Simulation summary

- monoclinic Ta2Ba6O11 (Cm), O_i center: DFT-r2SCAN binding energy of a single interstitial O atom 0.18 eV, V(host + one O atom) − V(host) 19.2 Å³, Δμ_tot of the cell upon incorporation of a single O atom 0.00 Bohr magnetons
- triclinic GdRb7O5 (P1), O_i center: DFT-r2SCAN binding energy of a single interstitial O atom 1.05 eV, V(host + one O atom) − V(host) 8.8 Å³, Δμ_tot of the cell upon incorporation of a single O atom 0.00 Bohr magnetons
- cubic RuNb3 (Pm-3n), O_i center: DFT-r2SCAN binding energy of a single interstitial O atom 2.19 eV, V(host + one O atom) − V(host) 7.9 Å³, Δμ_tot of the cell upon incorporation of a single O atom 0.00 Bohr magnetons
- 2H-ScCuO2 (P63/mmc), O_i center: DFT-PBEsol binding energy of a single interstitial O atom 0.35 eV, V(host + one O atom) − V(host) 0.2 Å³, Δμ_tot of the cell upon incorporation of a single O atom 2 Bohr magnetons, absolute value of the volume change upon addition of a single oxygen atom 0.2 Å³